Calculations on Al<sub>2</sub>Pt<sub>5</sub>Mg (I4/mmm, tetragonal) with r2SCAN meta-GGA yield a volume per atom of 14.8 Å3/atom. With r2SCAN meta-GGA, we obtain for Ga<sub>2</sub>InNAsP (Pm, monoclinic) a volume per atom of 19.4 Å3/atom. With optB88-vdW, we obtain for CaLaPd2As2 (P-3m1) a volume per atom of 22.2 Å3/atom. Calculations on Ga<sub>2</sub>Co<sub>4</sub>TaMg (P4/mmm, tetragonal) (+2.25% strain applied along the [110] axis) with SevenNet-0 (machine-learned potential) yield a volume per atom of 12.8 Å3/atom.